DFT results

SiH3Cl adsorbed on dimerized Si(100)-(2×1) surface saturated with one H atom per dimer atom (slab cell with a surface area of 1.18 nm²) was studied in r2SCAN+rVV10, where its shortest adsorbate–surface Si–H distance (Si of the adsorbate, H of the surface) equals 2.71 Å.
SiH4 adsorbed on dimerized (100) face of Si₀.₅Ge₀.₅ (2×1 reconstruction, every dimer atom singly H-terminated) (slab cell with a surface area of 1.22 nm²) was studied in r2SCAN+rVV10 (remark: one random arrangement of the alloy), where its shortest adsorbate–surface Si–H distance (Si of the adsorbate, H of the surface) equals 3.02 Å.
Within r2SCAN+rVV10, SiH4 adsorbed on dimerized Ge(100)-(2×1) surface saturated with one H atom per dimer atom (slab cell with a surface area of 1.28 nm²) is found to have a shortest adsorbate–surface Si–H distance (Si of the adsorbate, H of the surface) of 2.99 Å.